Simulation summary

one-shot HSE06 on r2SCAN+rVV10 orbitals and geometries predicts that a free-standing HfO₂ slab (parent phase: polar orthorhombic Pca21, orientation: (001), cation layers: 6) (polar axis c, 1×2 cell, with 2 × (OH⁻ added on the positive face and H⁺ added on the negative face), doped with 2 N for O and 1 O vacancy per 52 Å² cell, dopants in the outermost cation layer at the polarization's positive face) (remark: the same calculation in r2SCAN+rVV10 missed its lab check; includes a lasting rearrangement of the host; the doped film is only metastable with the dopants in the middle; includes a rearrangement of a face with the dopants in the middle) has a segregation energy relative to the middle of the film (negative if favorable) of -0.768 eV per N.